{"compound": "NiAs-type chromium monoantimonide", "system": "(11-20) surface, 4.0-Å-thick slab", "method": "PET-OMat-S (machine-learned potential)", "specific surface energy [J m⁻²]": 0.73}